Simulation summary

Ni7Si3 (space group C2/m), (20-1) surface, no spin by r2SCAN → work function 4.9 eV
Cs2PbO2 (space group P-1) by HSE06 → formation energy -1.2 eV/atom
Sr16Co7ScNb8O48 (space group Fm-3m, cubic) by HSE06 → calculated band gap 3.7 eV
Mn15Ni16Ag (space group Fm-3m), (311) surface by r2SCAN → surface energy 2.2 J/m2
Mn2CoB2 (space group P4/mbm, tetragonal) by r2SCAN → magnetic moment 1.4 μB/atom
LiSc3Ru2 (space group P-3m1) by r2SCAN → shear modulus 42 GPa, Young's modulus 112 GPa
Bi2Te2O5(TeO3)2 (space group P21/c, monoclinic) by r2SCAN → depth of the self-trapped hole's level 1.55 eV, hole self-trapping energy 0.53 eV
CaTa2Ir2 (space group I4/mmm, tetragonal) by r2SCAN → volume 21 Å³/atom
ordered Ge0.3125Si0.6875 (space group P1, triclinic) by r2SCANh → magnetic moment 0.0 μB/atom
Zn(N3)2 (space group C2, monoclinic) by derived from HSE06, and from the study of self-trapping (r2SCAN, with the carrier's self-interaction removed), with any spin-orbit correction → calculated band gap, with any spin-orbit shift, less the depth of the self-trapped hole's level 3.43 eV
K3BiTe3 (space group P213, cubic), (100) surface by r2SCAN+rVV10 → surface energy 0.3 J/m2
Ca2Rh3In (space group R-3m, rhombohedral) by r2SCAN → shear modulus 44 GPa, Young's modulus 116 GPa